Simulation summary

We ran Tersoff (force field) on wurtzite SiGe (space group No. 186) (-0.8% biaxial strain in the (0001) plane) and found that its strain energy is 1.637 meV atom⁻¹ and its average of the two in-plane principal stresses (tension taken as positive) is -1.603 GPa.
We ran PET-MAD-S 1.6 (machine-learned potential) on TiNb5W2C4 (space group Pm) (+1.6% uniaxial strain along [001]) and found that its strain energy is 2.949 meV atom⁻¹ and its σ (uniaxial, tension positive) is 4.491 GPa.
We ran PBEsol+D3 on tetragonal Cd2SSe (space group No. 115) (-1% uniaxial strain along [100]) and found that its strain energy is 0.376 meV atom⁻¹ and its σ (uniaxial, tension positive) is -0.465 GPa.
We ran PET-OMAD-S (machine-learned potential) on tetragonal W3MoO12 (space group No. 75) (-1.5% biaxial strain in the (001) plane) and found that its strain energy is 2.928 meV atom⁻¹ and its average of the two in-plane principal stresses (tension taken as positive) is -2.420 GPa.
When trigonal In3GaSe3S (space group No. 156) (-2% biaxial strain in the (0001) plane) is calculated with PET-MAD-S 1.6+D3(BJ) (machine-learned potential), the strain energy is 6.913 meV atom⁻¹ and the average of the two in-plane principal stresses (tension taken as positive) is -2.112 GPa.
When cubic spinel zinc indate (+2% uniaxial strain along [111], other dimensions held) is calculated with CHGNet 0.3.0 (machine-learned potential), the strain energy is 2.985 meV atom⁻¹ and the σ (uniaxial, tension positive) is 3.599 GPa.
We ran PET-OMat-S (machine-learned potential) on Cu3Sn (space group P63/mmc) (-3% biaxial strain in the (0001) plane, other dimensions held) and found that its strain energy is 19.49 meV atom⁻¹ and its average of the two in-plane principal stresses (tension taken as positive) is -7.939 GPa.
When monoclinic SnSi2O6 (space group No. 5) (+2% uniaxial strain along [100]) is calculated with rigid-ion Morse (force field), the strain energy is 0.878 meV atom⁻¹ and the σ (uniaxial, tension positive) is 1.032 GPa.